| Compound | System | Theory | Remark | ΔV_vac relative to the unmodified surface, referenced to the bulk-like potential in the slab interior [eV] |
|---|---|---|---|---|
| reconstructed hydroxylated tetragonal SrTiO3(001), SrO-terminated, with OH bridging two Sr and lattice OH, after replacing 0.8 OH per nm² by F | surface area of 1.21 nm² per cell | HSE06//r2SCAN+rVV10 | - | 0.28 |
| initially bare diamond(100), with symmetric dimers (2×1), after adsorbing 7.9 HCl per nm² | surface area of 1.01 nm² per cell | RPBE//r2SCAN+rVV10 | r2SCAN+rVV10 missed its lab check on level shifts; r2SCAN+rVV10's magnetism here may be an artefact | -0.46 |
| Cu2O(111) (initially clean) + 4.8 HCl(ads) per nm² | surface area of 1.24 nm² per cell | rev-vdW-DF2//r2SCAN+rVV10 | a rebuilt layer, which a real surface needn't reach | 0.76 |
| GaN(10-10), with one NH2 on each top Ga and one H on each top N, after adsorbing 4.1 HF per nm² | 0.99 nm² cell | RPBE//r2SCAN+rVV10 | - | -0.21 |
| HBr-adsorbed bixbyite Y2O3(111) (0.5 HBr/nm², initially bare) | surface area of 1.94 nm² per cell | RPBE//r2SCAN+rVV10 | - | 0.11 |
| rearranged β-Si3N4(0001) surface, initially clean, in which 3 O take the place of 2 N at 4.0 locations per nm² | surface area of 1.50 nm² per cell | r2SCAN+rVV10 | a rebuilt layer, which a real surface needn't reach | 0.53 |
| Ge(100)-(2×1), with one H on each dimer atom, after replacing 1.6 H per nm² by F | 1.28 nm² cell | RPBE//r2SCAN+rVV10 | r2SCAN+rVV10 missed its lab check on level shifts | 0.56 |
| initially bare In0.5Ga0.5As(110), after adsorbing 12.3 Cl per nm² | 1.46 nm² cell | RPBE//r2SCAN+rVV10 | a rebuilt layer, which a real surface needn't reach; r2SCAN+rVV10 missed its lab check on level shifts; the alloy is an ordered stand-in | 1.59 |